Formula; Symmetry; Case; Functional; Remark; Result
diamond cubic Si; Fd-3m; C on Si's site next to Sn on Si's site, charge 0, atom: C with 3 Si at 1.98 Å and 1 Sn at 2.28 Å, part of the defect; PBEsol ΔSCF on r2SCAN geometries; "such values missed their lab check; one k-point can split like atoms by about 0.3 eV"; ΔE_B(C 1s) relative to C_Si (q = 0) -0.26 eV
amorphous Si3N4 with 4.3 NH2 and 4.3 NH per nm²; -; "dichlorobis(cyclopentadienyl)hafnium adsorbed on a full inhibitor layer of acetylacetone (enol) (bound by Hacac + NH2* → C5H7O2* + NH3; 3.4 per nm²), 1.16 nm² cell"; r2SCAN+rVV10; "not checked against measurements; one patch of a glass that a learned potential made; the slab has a lower form"; E_ads of the molecule (negative = bound) -0.73 eV
gas-phase dissociation B(vinyl) → B + C2H3; -; -; B2GP-PLYP-D3(BJ)//ωB97X-D3(BJ); not checked against measurements; bond strength (BDE, 0 K) 4.21 eV
regular Al-O bonding site near the all-amorphous interface of Al2O3 on InGaZn4O7; -; 1.3 Å into the amorphous Al2O3 from interface 2, total charge 0, reaction: Al-O + H2 → Al-H + H-O; r2SCAN+rVV10; "one path at one site in one model; not checked against measurements"; "IS energy referenced to the separated reactants, neutral site and gas-phase H2 0.37 eV; energy of the reaction-path end point relative to the neutral site and H2 at infinite separation 2.40 eV"
vacuum-separated HfO2 (101) slab containing 5 cation planes and constructed from the tetragonal structure (space group P42/nmc); -; top and bottom surfaces each with 4 H2O added per 45 Å², Miller indices of the 3.6 × 3.6 × 5.2 Å cell; r2SCAN+rVV10; "not checked against measurements; it may have no barrier to the lower form; only metastable"; "surface stress along the 7.13 Å cell edge (tensile positive) -0.84 N/m; surface stress in the in-plane direction orthogonal to the 7.13 Å edge of the surface cell (positive values tensile) -1.72 N/m; absolute value of the shear surface stress τ_xy with x parallel to the 7.13 Å lattice vector 0.55 N/m"
amorphous multicomponent oxide with In, Ga and Zn cations in a mole ratio of 3:1:1; -; Ga atom (bonded to 4 O at 1.84 to 2.00 Å), no defects, quench #4; HSE06 on r2SCAN geometries; "such values missed their lab check; a learned potential made the glass"; C_Q(⁷¹Ga) 25.2 MHz
interstitial H in amorphous In-Ga-Zn-O with an In:Ga:Zn atomic ratio of 3:1:2; -; averaged over samples, E_F at the CBM, relative to ½H2; r2SCAN; "a learned potential made the glass; the activation energy is too high, to judge by measurements"; E_form,min + E_mig (long-range), charge +1 -0.17 eV
clean Pt(111); -; "HfCl4 adsorbed on a full inhibitor layer of aniline (bound by aniline → aniline*; 1.8 per nm²), less one molecule per cell,, supercell area of 1.67 nm²"; rev-vdW-DF2//r2SCAN+rVV10; not checked against measurements; E_ads of the molecule (negative = bound) -2.22 eV
amorphous Si2N2O surface model with NH2, OH and NH groups at respective areal densities of 1.7, 3.4 and 3.4 nm⁻²; -; "reaction O-[C3H9Si]* + MoO2Cl2 → O-MoOCl2(O[C3H9Si])* at a full inhibitor layer of (dimethylamino)trimethylsilane (bound by SiMe3(NMe2) + H* → SiC3H9* + C2H7N; 2.5 per nm²), less one molecule per cell,, A = 1.18 nm², P = 10 Pa"; transition-state theory on optB88-vdW//r2SCAN+rVV10; "not checked against measurements; an unconfirmed saddle; its edge-sharing tetrahedra may be unusually reactive; one patch of a glass that a learned potential made; the slab has a lower form; with estimated vibrations"; base-10 logarithm of the unimolecular rate constant from the adsorbed state in s⁻¹ at 400 °C -3.6
CH3NH2* dissociation to CH3NH* + H* at the (111) surface of copper; -; -; RPBE//rev-vdW-DF2; not checked against measurements; energy change of the surface reaction, each species adsorbed on its own 0.79 eV
the gas-phase reaction TiEtCl3 → TiHCl3 + C2H4; -; -; transition-state theory on ωB97M-V//PBE0-D3(BJ); "not checked against measurements; the saddle lies below the separated products"; "log10[k∞(200 °C)/s⁻¹] -2.8; log10[k∞(300 °C)/s⁻¹] 0.0; log10[k∞(400 °C)/s⁻¹] 1.9"
corundum (Al2O3); -; aluminum-site silicon, charge -1, atom: Si with 3 O at 1.72 Å, part of the defect; r2SCAN ΔSCF; "such values missed their lab check; the frozen core may make Si's shifts 10 to 20% too large"; "ΔE_B(Si 2p) relative to Si_Al (q = +1) -3.47 eV; initial-state Si 2p binding-energy shift with respect to the Si_Al defect with charge +1 -3.41 eV; final-state contribution to the Si 2p core-level shift relative to Si on the Al site in charge state +1 -0.06 eV"